Simulation summary

## Sn3P4 [P-43m]
PBEsol results
bulk modulus: 43 GPa